Calculated properties

Ti5N2 in C2/c
functional: DFT (r2SCAN)
density: 4.83 g/cm3
signed distance to the hull of all other phases (positive above): 30 meV per atom
E_coh: 5.93 eV per atom
electronic DOS g(EF): 0.52 per eV per atom

BaMg2GaAlN4 in P2/m
functional: DFT (r2SCAN)
computed band gap Eg: 2.46 eV

Bi9AuNb4W4O36 in #6
functional: DFT (r2SCAN)
formation energy from the elements: -1.99 eV per atom

Pt6Zn2InSi8 (platinum zinc indium silicide) in #187
functional: a learned potential, on a structure that the potential relaxed and DFT didn't
V_MLIP (MLIP-relaxed geometry, not DFT-relaxed): 16.30 Å³ per atom
energy of formation ΔEf from a machine-learned interatomic potential at the geometry optimized with that potential rather than DFT: -0.437 eV per atom
ML-potential decomposition energy (negative if stable, structure relaxed by the potential and not by DFT): 58 meV per atom

Cd4Zn12S15 (cadmium zinc sulfide) in #217
functional: r2SCAN+rVV10
shear modulus: 31 GPa
Young's modulus: 81 GPa

Li7BiS2 (lithium bismuth sulfide) in #62, neutral missing S atom (V_S), S-rich
functional: r2SCAN+rVV10
ΔEf: 5.02 eV

Cs2CaLu4Te8 (cesium calcium lutetium telluride) in #51
functional: r2SCAN+rVV10
computed band gap Eg: 1.29 eV

Hg3Zn2Be5Te10 in C222
functional: DFT (r2SCAN)
density: 6.30 g/cm3
signed distance to the hull of all other phases (positive above): 23 meV per atom
E_coh: 2.68 eV per atom

In3Te2 in P-3m1
functional: RPBE
remark: on (0001)
zero-charge potential calculated with the RPBE functional: -0.04 V
Cdl (RPBE): 13.0 μF/cm²

CuMg2AlS4 (copper magnesium aluminum sulfide) in #31
functional: DFT (r2SCAN)
total magnetic moment per atom: 0.00 μB/atom

In8W7Se22 (indium tungsten selenide) in #174
functional: hybrid DFT (HSE06)
computed minimum direct band gap: 0.77 eV
computed band gap with SOC: 0.28 eV

BiGaS3 (bismuth gallium sulfide) in #54
functional: r2SCAN+rVV10
total magnetic moment per atom: 0.00 μB/atom

NaLaSi2Te2O12 in P312
functional: r2SCAN+rVV10
density: 5.11 g/cm3
signed distance to the hull of all other phases (positive above): 20 meV per atom
E_coh: 5.26 eV per atom

Ca3Hf6N8 in P-3m1
functional: DFT-PBEsol
formation energy from the elements: -1.68 eV per atom

V2W intermetallic in #164
functional: DFT (r2SCAN)
volume per atom: 14.2 Å³ per atom

Cu4Mg4NiO9 (copper magnesium nickel oxide) in #8, (60-1) surface
functional: DFT (r2SCAN)
E_surf: 0.97 J/m2

CaB2C2 in I4/mcm
functional: r2SCAN+rVV10
shear modulus: 105 GPa
Young's modulus: 254 GPa

Na3Li2NbO4(O2) in #15, (111) surface
functional: DFT (r2SCAN)
E_surf: 0.55 J/m2

CrFe2Pd4 intermetallic in #12
functional: DFT (r2SCAN)
shear modulus: 67 GPa
Young's modulus: 178 GPa

Sc2TiB5 (scandium titanium boride) in #63, (010) surface
functional: DFT (r2SCAN)
vacuum work function: 3.23 eV

GeSe in Pmmn
functional: the study of doping limits (r2SCAN+rVV10, against HSE06's band edges)
p-type pinning level E_pin − E_VBM: -0.60 eV

Zr57O23 (zirconium oxide) in #150
functional: DFT (r2SCAN)
density: 6.76 g/cm3
signed distance to the hull of all other phases (positive above): 31 meV per atom
E_coh: 6.57 eV per atom
electronic DOS g(EF): 0.37 per eV per atom

BaIrIn6 intermetallic in #123
functional: DFT (r2SCAN)
density: 8.06 g/cm3
signed distance to the hull of all other phases (positive above): 29 meV per atom
E_coh: 3.35 eV per atom
electronic DOS g(EF): 0.35 per eV per atom

Co5Ge2Sb in #140
functional: DFT (r2SCAN)
largest site-resolved magnetic moment: 1.33 μB
saturation magnetization: 0.00 T
abs((N_↑ − N_↓)/(N_↑ + N_↓)) at EF: 0.00 %
energy of the lowest non-ferromagnetic order relative to the ferromagnetic state: -13 meV per magnetic atom

AlTi8Sn7F48 in P4/mmm
functional: DFT (r2SCAN)
density: 2.94 g/cm3
signed distance to the hull of all other phases (positive above): 101 meV per atom
E_coh: 4.83 eV per atom

Bi3Se3S in #11
functional: r2SCAN+rVV10
shear modulus: 9 GPa
Young's modulus: 26 GPa

Pd6PtAu2Hg9 intermetallic in #65
functional: DFT (r2SCAN)
bulk modulus: 124 GPa

LiMg2Al2PTe4 in #20
functional: DFT (r2SCAN)
shear modulus: 16 GPa
Young's modulus: 43 GPa

Li3Cd4SbTe8 in #81
functional: r2SCAN+rVV10
total magnetic moment per atom: 0.00 μB/atom

Hf2BC in #63
functional: DFT (r2SCAN)
shear modulus: 165 GPa
Young's modulus: 396 GPa

Ba6Ti5OS15 in C2221
functional: DFT (r2SCAN)
computed band gap Eg: 0.92 eV

CdIn2SiP4 in #82
functional: an optimally tuned hybrid (PBE-based, with a spin-orbit correction)
computed energy difference ΔEg between the smallest direct and fundamental band gaps using the optimally tuned (OT) hybrid: 0.00 eV